Relaxed structures from a DFT study of interstitial Cl near the interface of amorphous HfO2 on amorphous In3GaZn2O8

They can include metastable forms and reference structures, such as a clean host or a free molecule. Learned potentials proposed many of the starting structures, and made any amorphous part.

A periodic cell (ClGa10Hf40In30O160Zn20, net moment 1 μB), relaxed in HSE06:
261
Lattice="11 0 0 0 11 0 0 0 26.6804" pbc="T T T"
O 5.657 8.963 0.005
O 7.898 1.008 0.096
Cl 7.733 7.116 0.255
In 1.681 9.239 0.269
O 4.366 5.764 0.381
O 4.066 0.231 0.555
Ga 0.815 4.117 0.713
O 3.348 8.195 0.75
O 10.466 5.52 0.922
In 9.667 1.888 0.974
Zn 4.754 1.962 1.03
O 0.28 7.861 1.161
O 7.657 9.678 1.469
O 7.065 4.808 1.563
O 0.833 10.316 1.84
O 0.543 2.698 1.938
O 1.921 5.09 1.948
In 9.816 9.445 1.871
In 4.622 9.616 1.865
Zn 7.283 0.467 2.175
In 3.661 6.501 2.153
In 8.816 5.322 2.413
Ga 0.674 6.46 2.392
O 9.318 0.449 2.537
In 1.769 1.05 2.459
O 3.447 2.277 2.523
Zn 5.822 3.99 2.636
O 8.944 7.561 2.626
Zn 7.092 8.178 2.608
O 6.15 2.088 2.716
O 9.107 3.207 2.848
O 5.229 7.722 2.9
O 3.11 10.474 3.181
O 2.07 7.332 3.269
Zn 2.91 3.91 3.379
O 5.838 10.572 3.407
O 4.544 5.054 3.557
O 10.597 5.735 3.702
Zn 4.493 1.015 3.777
In 1.658 9.202 3.909
Zn 7.72 2.407 3.977
In 10.914 3.558 4.034
O 10.525 9.25 4.048
O 0.679 1.411 4.316
O 7.908 5.657 4.354
In 9.969 0.205 4.59
In 9.299 7.412 4.664
In 5.696 6.558 4.759
O 7.212 8.148 4.75
O 7.995 0.669 4.973
O 1.824 3.892 4.953
In 6.601 9.975 5.331
O 3.568 1.369 5.431
O 7.048 3.08 5.701
O 9.777 3.675 5.744
O 3.834 6.871 5.835
Ga 8.072 4.641 5.901
O 1.901 9.093 5.953
In 1.608 1.446 6.235
In 2.596 5.241 6.341
O 6.274 5.47 6.402
O 4.75 9.71 6.377
O 9.843 7.994 6.546
O 10.767 0.148 6.552
Ga 3.433 8.422 6.719
Ga 4.251 0.432 6.867
Zn 5.484 3.565 6.913
In 7.63 1.43 6.991
Zn 0.285 9.239 6.983
O 7.443 10.358 7.206
O 5.572 1.555 7.425
O 8.757 5.363 7.495
O 0.982 5.595 7.521
O 3.802 4.178 7.576
In 10.534 4.041 7.726
O 2.715 0.404 7.838
Ga 9.107 7.113 7.943
O 0.872 2.386 7.952
O 9.076 2.309 8.118
Zn 6.481 6.003 8.205
O 3.034 8.115 8.525
In 10.37 0.615 8.585
O 7.514 7.615 8.739
O 6.359 4.021 8.832
O 0.537 9.768 8.89
Zn 1.38 6.71 9.067
In 7.043 9.723 9.116
O 10.351 7.052 9.289
Zn 5.421 1.326 9.438
Zn 2.108 2.096 9.419
In 2.65 9.991 9.47
In 4.361 4.449 9.611
O 4.931 10.413 9.587
O 7.289 1.157 9.735
O 9.088 10.054 9.728
In 8.034 3.332 9.787
O 10.02 4.265 9.82
O 5.35 6.369 9.789
O 4.002 2.459 9.93
O 2.7 5.669 10.224
Ga 10.513 8.811 10.287
O 10.452 1.249 10.526
In 3.78 7.385 10.648
O 2.292 0.549 10.743
Ga 9.772 5.94 10.801
O 1.238 7.903 10.761
In 6.988 7.083 11.057
O 6.567 9.09 11.116
O 1.647 3.045 11.19
O 7.989 5.29 11.176
In 8.579 0.578 11.261
O 9.131 7.693 11.344
O 3.476 9.171 11.537
In 10.619 3.075 11.641
Ga 5.1 10.147 11.565
O 8.509 2.706 11.777
Zn 0.765 0.399 11.877
In 3.562 1.966 11.963
O 4.042 4.096 12.098
In 2.047 4.866 12.093
O 10.821 9.701 12.081
O 5.408 0.906 12.218
O 10.867 5.267 12.165
O 5.256 6.826 12.461
In 1.338 8.324 12.795
Zn 8.078 4.248 12.913
O 8.05 10.675 13.003
In 9.125 8.802 13.116
O 10.801 1.527 13.157
Ga 4.976 5.17 13.222
O 2.271 6.496 13.422
O 2.592 1.006 13.549
O 5.176 9.867 13.623
O 6.396 4.167 13.75
O 1.212 3.911 13.926
O 10.668 7.563 13.914
Zn 5.813 8.047 13.938
O 7.675 7.689 14.014
Hf 6.359 0.417 14.186
Zn 3.366 10.375 14.333
O 9.262 4.632 14.388
Hf 0.065 5.646 14.373
Zn 9.788 0.741 14.704
Hf 1.184 2.049 14.685
O 2.239 8.781 14.674
O 5.221 1.942 15.047
O 4.332 5.325 14.972
O 8.074 0.435 15.367
Hf 3.112 6.976 15.365
O 0.483 10.955 15.363
Zn 8.293 6.731 15.526
O 4.876 7.992 15.644
O 10.439 2.433 15.673
Hf 5.838 3.912 15.72
O 1.514 5.854 15.919
O 5.84 10.757 16.121
O 2.47 2.417 16.212
O 10.026 5.984 16.239
O 7.51 2.818 16.323
O 3.1 10.758 16.271
Hf 9.271 3.902 16.39
O 6.966 5.455 16.358
Hf 1.361 9.75 16.642
Hf 4.347 1.23 16.805
O 7.653 7.951 17.025
Hf 5.817 8.941 17.162
Hf 7.803 0.936 17.288
O 4.715 3.397 17.307
O 2.499 7.851 17.28
O 10.8 8.313 17.359
O 0.113 4.11 17.594
O 9.484 10.686 17.644
Hf 0.629 6.443 17.665
Hf 1.987 3.323 17.902
O 9.235 2.068 18.244
O 8.619 4.652 18.183
O 5.949 1.264 18.255
Hf 7.063 6.015 18.33
Hf 9.039 8.812 18.323
O 5.306 7.373 18.369
O 1.292 10.689 18.44
O 4.511 9.9 18.474
O 7.24 10.039 18.494
O 3.368 1.905 18.646
O 2.171 5.175 18.708
O 0.888 2.136 19.125
Hf 10.489 0.556 19.211
Hf 3.602 8.151 19.298
Hf 5.254 2.961 19.389
Hf 10.028 3.678 19.405
O 5.987 4.793 19.35
O 10.662 5.888 19.484
O 8.327 7.185 19.471
O 1.472 7.716 19.703
Hf 2.52 0.655 20.048
O 10.031 9.478 19.983
Hf 5.955 10.699 20.026
O 6.832 2.313 20.449
Hf 1.525 5.791 20.608
O 3.608 6.574 20.594
O 4.523 0.997 20.681
O 9.803 1.943 20.694
O 8.687 4.494 20.701
O 2.736 9.683 20.68
O 5.126 9.022 20.797
O 0.658 0.175 20.963
O 0.471 4.02 20.989
O 4.304 3.599 21.098
Hf 9.316 6.343 21.103
Hf 0.727 9.069 21.175
O 7.347 10.591 21.44
O 2.323 1.894 21.689
Hf 7.533 3.341 21.933
O 0.128 6.972 21.869
Hf 0.333 2.154 22.014
Hf 4.409 5.403 22.088
O 8.093 7.657 22.078
O 6.425 5.033 22.347
O 2.316 5.568 22.482
Hf 4.004 9.018 22.498
Hf 4.171 2.08 22.637
O 2.041 8.49 22.746
Hf 8.27 9.55 22.76
O 10.292 9.427 22.859
O 8.87 5.353 22.991
O 5.075 7.232 22.956
O 4.25 10.944 23.044
O 6.218 2.24 23.228
O 8.891 2.578 23.29
O 0.428 0.81 23.606
O 4.096 4.018 23.607
Hf 7.108 6.572 23.567
O 0.441 3.298 23.749
Hf 1.453 6.82 23.781
O 7.226 8.627 24.305
O 8.617 10.902 24.369
O 3.199 1.749 24.53
Hf 9.698 4.182 24.478
O 3.926 8.983 24.631
Hf 7.497 1.684 24.741
Hf 10.754 10.264 24.736
O 0.063 5.811 24.873
O 8.635 6.258 25.041
O 2.981 6.352 24.982
O 5.842 5.893 25.082
Hf 4.016 10.943 25.149
O 6.075 0.227 25.187
Hf 1.141 1.951 25.154
O 0.634 8.307 25.18
O 7.998 3.533 25.441
Hf 3.839 4.396 25.55
O 1.886 10.688 25.478
Hf 4.613 7.436 25.773
Hf 7.416 9.846 26.062
O 10.78 0.768 26.176
O 10.583 3.259 26.187
O 2.164 3.539 26.226
Hf 10.202 7.12 26.183
O 9.524 9.206 26.21
O 5.214 3.192 26.357
Zn 6.684 4.593 26.406

A periodic cell (ClGa10Hf40In30O160Zn20, net moment 1 μB), relaxed in HSE06:
261
Lattice="11 0 0 0 11 0 0 0 26.6804" pbc="T T T"
O 7.903 0.99 0.053
In 1.694 9.205 0.237
O 4.319 5.737 0.314
Cl 6.863 7.32 0.391
O 4.093 0.221 0.569
Ga 0.825 4.103 0.727
O 3.393 8.203 0.711
O 10.48 5.503 0.928
In 9.645 1.892 0.962
Zn 4.769 1.949 1.069
O 0.295 7.845 1.141
O 7.127 4.87 1.455
O 7.634 9.74 1.487
In 9.812 9.441 1.83
O 0.845 10.294 1.827
O 1.935 5.09 1.938
In 4.557 9.634 1.928
O 0.533 2.7 1.96
In 3.678 6.52 2.091
Zn 7.274 0.494 2.214
In 8.841 5.313 2.396
Ga 0.694 6.461 2.376
O 9.331 0.454 2.523
In 1.744 1.048 2.465
O 3.442 2.262 2.54
Zn 5.876 4.044 2.529
O 8.906 7.527 2.48
Zn 7.064 8.222 2.625
O 6.181 2.139 2.683
O 9.099 3.212 2.845
O 5.151 7.788 2.969
O 2.088 7.338 3.242
O 3.074 10.494 3.225
Zn 2.944 3.933 3.353
O 5.803 10.623 3.434
O 4.589 5.069 3.481
O 10.598 5.766 3.693
Zn 4.451 1.034 3.816
In 1.622 9.187 3.89
Zn 7.712 2.437 3.989
In 10.925 3.561 4.032
O 10.478 9.227 4.005
O 0.667 1.401 4.329
O 7.903 5.66 4.323
In 9.95 0.197 4.574
In 9.292 7.412 4.587
In 5.664 6.57 4.744
O 7.226 8.169 4.702
O 1.833 3.933 4.905
O 7.981 0.68 4.96
In 6.588 9.978 5.331
O 3.549 1.377 5.472
O 7.044 3.093 5.713
O 9.772 3.687 5.728
O 3.811 6.866 5.83
Ga 8.066 4.661 5.887
O 1.874 9.098 5.938
In 1.584 1.37 6.251
In 2.582 5.233 6.338
O 6.275 5.497 6.381
O 4.738 9.701 6.376
O 10.734 0.119 6.543
O 9.827 7.965 6.501
Ga 3.408 8.422 6.706
Ga 4.248 0.421 6.891
Zn 5.482 3.567 6.912
In 7.624 1.43 6.988
Zn 0.254 9.21 6.975
O 7.438 10.357 7.199
O 5.569 1.551 7.428
O 8.745 5.349 7.496
O 0.973 5.576 7.527
O 3.806 4.187 7.571
In 10.526 4.024 7.718
O 2.706 0.366 7.851
O 0.863 2.36 7.945
Ga 9.106 7.102 7.918
O 9.076 2.303 8.108
Zn 6.474 6.004 8.196
O 3.018 8.103 8.511
In 10.35 0.601 8.585
O 7.516 7.611 8.723
O 6.355 4.024 8.822
O 0.515 9.756 8.876
Zn 1.38 6.708 9.061
In 7.034 9.708 9.107
O 10.347 7.05 9.273
Zn 5.421 1.32 9.446
Zn 2.098 2.077 9.418
In 2.627 9.959 9.483
In 4.358 4.442 9.607
O 4.939 10.404 9.582
O 7.291 1.175 9.732
O 9.071 10.054 9.725
In 8.03 3.333 9.783
O 10.018 4.256 9.813
O 5.35 6.365 9.786
O 3.994 2.451 9.92
O 2.697 5.665 10.222
Ga 10.5 8.804 10.278
O 10.445 1.244 10.523
O 2.286 0.533 10.742
In 3.784 7.371 10.661
O 1.244 7.918 10.746
Ga 9.772 5.932 10.788
In 6.988 7.075 11.056
O 6.57 9.08 11.115
O 1.645 3.034 11.186
O 7.988 5.283 11.17
In 8.568 0.579 11.261
O 9.132 7.685 11.335
O 3.482 9.165 11.534
In 10.617 3.07 11.641
Ga 5.106 10.14 11.565
O 8.509 2.705 11.778
Zn 0.757 0.394 11.873
In 3.561 1.957 11.957
O 4.047 4.091 12.089
In 2.049 4.856 12.089
O 10.814 9.695 12.072
O 5.41 0.901 12.211
O 10.87 5.264 12.153
O 5.255 6.822 12.46
In 1.338 8.324 12.788
Zn 8.08 4.246 12.914
O 8.046 10.67 13.001
In 9.123 8.797 13.109
O 10.804 1.52 13.158
Ga 4.976 5.163 13.22
O 2.269 6.493 13.411
O 2.602 1.003 13.548
O 5.181 9.865 13.625
O 6.398 4.167 13.752
O 1.217 3.907 13.919
O 10.67 7.563 13.904
Zn 5.816 8.043 13.943
O 7.677 7.682 14.009
Hf 6.363 0.416 14.189
Zn 3.373 10.374 14.337
O 9.274 4.625 14.38
Hf 0.074 5.648 14.365
Zn 9.8 0.732 14.715
Hf 1.192 2.045 14.681
O 2.247 8.779 14.663
O 5.231 1.944 15.049
O 4.333 5.327 14.967
O 8.079 0.444 15.366
Hf 3.117 6.981 15.363
O 0.497 10.949 15.365
Zn 8.302 6.736 15.528
O 10.452 2.427 15.673
Hf 5.843 3.92 15.725
O 4.883 7.993 15.652
O 1.524 5.851 15.91
O 5.85 10.758 16.127
O 2.481 2.408 16.205
O 10.038 5.989 16.224
O 7.517 2.828 16.324
O 3.116 10.75 16.279
Hf 9.286 3.901 16.38
O 6.964 5.469 16.354
Hf 1.375 9.746 16.651
Hf 4.355 1.235 16.807
O 7.662 7.959 17.028
Hf 5.823 8.944 17.172
Hf 7.806 0.945 17.29
O 4.705 3.403 17.304
O 2.498 7.849 17.271
O 10.807 8.313 17.366
O 0.137 4.121 17.582
O 9.485 10.693 17.644
Hf 0.643 6.444 17.66
Hf 2.011 3.33 17.891
O 9.244 2.081 18.232
O 8.647 4.673 18.16
O 5.956 1.273 18.258
Hf 7.086 6.021 18.328
Hf 9.047 8.819 18.329
O 5.32 7.379 18.382
O 1.299 10.692 18.443
O 4.527 9.9 18.498
O 7.245 10.044 18.509
O 3.376 1.907 18.647
O 2.196 5.179 18.712
O 0.899 2.147 19.108
Hf 10.498 0.569 19.205
O 6.01 4.788 19.325
Hf 3.63 8.153 19.334
Hf 5.262 2.971 19.399
Hf 10.049 3.686 19.391
O 10.683 5.892 19.483
O 8.34 7.196 19.485
O 1.504 7.716 19.717
O 10.04 9.488 19.981
Hf 5.955 10.701 20.039
Hf 2.521 0.667 20.051
O 6.84 2.328 20.456
Hf 1.548 5.785 20.609
O 3.651 6.591 20.639
O 4.527 1.012 20.685
O 9.816 1.951 20.678
O 8.685 4.496 20.658
O 2.74 9.698 20.688
O 5.124 9.022 20.835
O 0.66 0.186 20.962
O 0.471 4.026 20.993
O 4.335 3.639 21.111
Hf 9.322 6.326 21.106
Hf 0.732 9.078 21.168
O 7.336 10.573 21.465
O 2.317 1.917 21.683
Hf 7.54 3.385 21.929
O 0.137 6.971 21.868
Hf 0.321 2.162 22.023
O 8.101 7.609 22.125
Hf 4.448 5.443 22.157
O 6.461 5.097 22.358
O 2.32 5.574 22.482
Hf 3.985 9.046 22.53
Hf 4.164 2.109 22.623
O 2.024 8.52 22.758
O 10.28 9.419 22.845
Hf 8.262 9.507 22.764
O 8.9 5.317 22.977
O 4.991 7.281 23.142
O 4.227 10.975 23.053
O 6.214 2.27 23.213
O 8.893 2.575 23.264
O 0.427 0.788 23.605
O 4.075 4.011 23.594
Hf 7.274 6.507 23.717
O 0.429 3.285 23.767
Hf 1.437 6.826 23.754
O 7.282 8.576 24.355
O 8.631 10.865 24.374
O 3.187 1.789 24.54
Hf 9.69 4.215 24.506
Hf 7.509 1.674 24.681
O 3.874 9.039 24.675
Hf 10.746 10.254 24.721
O 0.094 5.8 24.868
O 5.806 5.741 24.982
O 2.964 6.341 24.961
O 6.076 0.225 25.138
Hf 1.117 1.94 25.169
O 0.604 8.311 25.165
Hf 4.004 10.995 25.154
O 8.608 6.138 25.318
O 8.014 3.47 25.433
O 1.876 10.725 25.505
Hf 3.841 4.33 25.551
Hf 4.606 7.371 25.611
Hf 7.459 9.91 26.069
O 10.732 0.735 26.169
O 10.586 3.241 26.206
Hf 10.182 7.061 26.171
O 9.451 9.097 26.245
O 2.159 3.497 26.255
Zn 6.716 4.572 26.324
O 5.221 3.161 26.379
O 5.603 9.116 26.622

A periodic cell (ClGa10Hf40In30O160Zn20, charge -1), relaxed in HSE06:
261
Lattice="11 0 0 0 11 0 0 0 26.6804" pbc="T T T"
O 5.156 3.209 0.041
O 2.647 1.061 0.234
O 4.231 5.733 0.236
Cl 6.38 7.844 0.19
In 1.678 9.216 0.24
O 5.026 10.843 0.532
O 3.465 8.29 0.646
Ga 0.773 4.136 0.715
O 10.412 5.471 0.898
Zn 4.429 1.71 0.976
In 9.645 1.856 0.981
O 0.301 7.811 1.107
O 7.036 5.125 1.445
O 7.572 9.784 1.481
In 9.765 9.455 1.802
O 1.91 5.103 1.939
O 0.813 10.207 1.888
O 0.506 2.747 1.966
Zn 5.727 3.885 2.018
In 3.682 6.513 2.03
In 4.553 9.578 2.098
Zn 7.145 0.489 2.241
In 1.766 1.063 2.229
In 8.799 5.286 2.392
Ga 0.706 6.481 2.38
O 8.867 7.515 2.365
O 9.296 0.445 2.509
O 3.467 2.26 2.62
Zn 7.066 8.18 2.576
O 6.202 2.125 2.739
O 9.068 3.215 2.837
O 5.171 7.736 2.962
O 2.118 7.4 3.177
O 3.06 10.542 3.174
O 4.636 5.029 3.319
Zn 2.98 3.952 3.359
O 5.777 10.601 3.574
O 10.587 5.796 3.672
Zn 4.492 1.098 3.843
In 1.58 9.242 3.833
Zn 7.655 2.459 3.99
In 10.938 3.538 3.997
O 10.421 9.209 4.001
O 0.678 1.382 4.276
O 7.929 5.649 4.339
In 9.953 0.214 4.54
In 9.287 7.41 4.55
In 5.696 6.437 4.656
O 7.241 8.135 4.662
O 1.841 3.928 4.898
O 7.999 0.669 4.982
In 6.619 9.922 5.372
O 3.566 1.359 5.508
O 9.811 3.692 5.717
O 7.079 3.078 5.761
O 3.829 6.813 5.789
Ga 8.098 4.643 5.895
O 1.885 9.078 5.886
In 1.592 1.359 6.198
In 2.598 5.202 6.338
O 6.285 5.472 6.372
O 4.754 9.656 6.423
O 10.755 0.1 6.522
O 9.838 7.929 6.493
Ga 3.414 8.374 6.654
Ga 4.255 0.382 6.903
Zn 5.505 3.531 6.92
Zn 0.263 9.188 6.93
In 7.651 1.394 6.981
O 7.478 10.317 7.224
O 5.593 1.503 7.437
O 8.757 5.316 7.517
O 0.994 5.544 7.534
O 3.825 4.156 7.575
In 10.549 3.994 7.71
O 2.712 0.349 7.869
O 0.884 2.329 7.927
Ga 9.126 7.073 7.913
O 9.098 2.273 8.111
Zn 6.48 5.986 8.18
O 3.017 8.064 8.478
In 10.384 0.578 8.566
O 7.536 7.578 8.736
O 6.368 4.004 8.833
O 0.52 9.721 8.854
Zn 1.402 6.692 9.046
In 7.053 9.676 9.122
O 10.365 7.023 9.275
Zn 5.442 1.284 9.441
Zn 2.139 2.019 9.383
In 2.634 9.916 9.465
In 4.373 4.413 9.607
O 4.961 10.367 9.599
O 9.088 10.026 9.74
O 7.308 1.156 9.752
In 8.049 3.304 9.777
O 10.038 4.226 9.813
O 5.362 6.346 9.781
O 4.017 2.418 9.923
O 2.713 5.638 10.224
Ga 10.514 8.778 10.267
O 10.47 1.211 10.514
O 2.308 0.488 10.74
In 3.796 7.345 10.655
O 1.274 7.908 10.733
Ga 9.788 5.901 10.783
In 7.005 7.044 11.044
O 6.597 9.054 11.137
O 1.671 2.998 11.176
O 8.006 5.253 11.174
In 8.595 0.552 11.264
O 9.15 7.653 11.336
O 3.505 9.129 11.546
In 10.642 3.037 11.626
Ga 5.123 10.11 11.572
O 8.538 2.68 11.779
Zn 0.774 0.363 11.865
In 3.571 1.923 11.952
O 4.065 4.06 12.093
In 2.067 4.822 12.086
O 10.83 9.665 12.068
O 5.422 0.871 12.227
O 10.889 5.236 12.15
O 5.279 6.793 12.464
In 1.359 8.298 12.78
Zn 8.098 4.214 12.915
O 8.076 10.658 13.019
In 9.139 8.772 13.102
O 10.821 1.485 13.156
Ga 4.992 5.136 13.221
O 2.283 6.464 13.406
O 2.618 0.978 13.554
O 5.2 9.839 13.641
O 6.416 4.142 13.758
O 1.23 3.874 13.915
O 10.688 7.534 13.896
Zn 5.829 8.013 13.95
O 7.695 7.675 14.025
Hf 6.376 0.394 14.201
Zn 3.387 10.352 14.348
O 9.289 4.598 14.385
Hf 0.087 5.618 14.355
Zn 9.808 0.703 14.718
Hf 1.2 2.013 14.683
O 2.265 8.758 14.652
O 4.347 5.308 14.968
O 5.247 1.925 15.059
O 8.087 0.43 15.386
Hf 3.122 6.964 15.362
O 0.508 10.926 15.38
Zn 8.32 6.727 15.537
O 10.46 2.406 15.673
Hf 5.856 3.905 15.73
O 4.894 7.967 15.664
O 1.533 5.821 15.899
O 5.855 10.744 16.142
O 2.489 2.379 16.209
O 10.05 5.973 16.221
O 7.526 2.817 16.341
O 3.131 10.727 16.292
Hf 9.3 3.883 16.393
O 6.976 5.46 16.352
Hf 1.389 9.73 16.68
Hf 4.367 1.22 16.818
O 7.673 7.948 17.038
Hf 5.83 8.926 17.184
Hf 7.819 0.936 17.31
O 4.706 3.386 17.299
O 2.481 7.833 17.256
O 10.807 8.303 17.373
O 0.143 4.106 17.586
Hf 0.645 6.428 17.644
O 9.495 10.692 17.67
Hf 2.025 3.315 17.888
O 9.255 2.079 18.244
O 8.659 4.669 18.17
O 5.967 1.262 18.278
Hf 7.101 6.018 18.324
Hf 9.058 8.818 18.346
O 5.333 7.385 18.409
O 4.538 9.887 18.524
O 7.249 10.03 18.517
O 1.315 10.673 18.469
O 3.392 1.896 18.66
O 2.198 5.172 18.691
O 0.92 2.133 19.099
Hf 10.513 0.571 19.235
O 6.008 4.79 19.294
Hf 5.273 2.975 19.406
Hf 10.066 3.681 19.412
Hf 3.647 8.157 19.395
O 10.692 5.909 19.475
O 8.342 7.197 19.493
O 1.536 7.735 19.746
O 10.057 9.482 19.996
Hf 5.945 10.684 20.045
Hf 2.527 0.682 20.084
O 6.863 2.391 20.456
Hf 1.556 5.781 20.588
O 3.663 6.542 20.601
O 4.543 0.999 20.715
O 9.858 1.953 20.687
O 8.714 4.512 20.68
O 2.749 9.72 20.737
O 5.107 9.021 20.906
O 0.672 0.188 20.994
O 0.483 4.028 20.985
O 4.338 3.639 21.104
Hf 9.315 6.343 21.119
Hf 0.75 9.093 21.197
O 7.344 10.605 21.443
O 2.322 1.937 21.701
Hf 7.514 3.458 21.941
O 0.127 6.976 21.863
Hf 0.335 2.174 22.097
O 8.117 7.644 22.118
Hf 4.421 5.435 22.154
O 6.45 5.19 22.312
O 2.294 5.579 22.455
Hf 3.97 9.116 22.615
Hf 4.171 2.119 22.653
Hf 8.289 9.553 22.748
O 2.041 8.499 22.81
O 10.314 9.435 22.828
O 8.87 5.354 23.04
O 4.125 0.035 23.142
O 6.221 2.337 23.193
O 8.912 2.589 23.213
O 4.877 7.268 23.194
O 4.098 4.026 23.594
O 0.433 0.845 23.698
Hf 7.262 6.578 23.723
Hf 1.308 6.79 23.721
O 0.466 3.309 23.789
O 7.282 8.659 24.29
O 8.668 10.898 24.355
Hf 9.75 4.136 24.489
Hf 7.538 1.697 24.63
O 3.279 1.898 24.58
Hf 10.783 10.233 24.727
O 4.154 9.111 24.764
O 5.784 5.719 24.948
O 10.951 5.8 24.86
O 2.809 6.265 24.919
O 6.102 0.259 24.98
O 0.502 8.241 25.151
O 1.877 10.439 25.213
Hf 3.974 0.054 25.305
Hf 1.25 1.843 25.355
O 7.989 3.505 25.394
O 8.43 6.265 25.43
Hf 4.429 7.24 25.432
Hf 3.862 4.216 25.583
Hf 7.423 10.039 26.056
O 10.559 3.134 26.203
O 2.06 3.671 26.166
Hf 10.102 7.075 26.205
O 10.854 0.593 26.298
Zn 6.97 4.888 26.279
O 9.375 9.123 26.262
O 7.958 1.001 26.639
